First-principles data

Q: What does DFT-HSE06 give for corundum-type Tm₂S₃ (remark: 4f levels left out)?
A: The theoretical least direct gap is 3.79 eV.

Task: estimate the DFT-r2SCAN result for In₅CoTm (P4/mmm, tetragonal).
Answer: volume 21.6 Å³ per atom

Q: What does r2SCAN+rVV10 shifted to the HSE06 gap give for BaGeAs₂ (C2/c, monoclinic)?
A: The refractive index at 589 nm (nearly perpendicular to the ab plane) is 3.80, the refractive index at 589 nm (at 6° from a) is 4.16 and the refractive index at 589 nm (along b) is 4.18.

Q: What does DFT-r2SCAN give for PtPd₄Ta (C2/m, monoclinic)?
A: The mean Bader basin volume (Ta) is 12.8 Å³, the mean Bader basin volume (Pd) is 15.2 Å³ and the mean Bader basin volume (Pt) is 17.4 Å³.